- Cd3(OH)BrCl4 in R-3m, No. 166: HSE06+D3 atomic volume 21.3 A^3/atom